DFT results

Q: What does DFT-r2SCAN give for InAlGa2P2Bi2 (Amm2, orthorhombic)?
A: The E_form is -0.16 eV atom⁻¹.

Q: What does GAM give for CsRb3H4Po4 (Imm2, orthorhombic)?
A: The E_form is -0.45 eV atom⁻¹.

Q: What does r2SCAN+D3(BJ) give for Sc2SeTe (C2/m)?
A: The mean atomic volume is 22.4 Å³/atom.

Task: estimate the DFT-HSE06 result for Zr6CSb (R-3, rhombohedral) (remark: without LO-TO splitting).
Answer: maximum zone-center phonon frequency (no LO-TO splitting) 617 cm⁻¹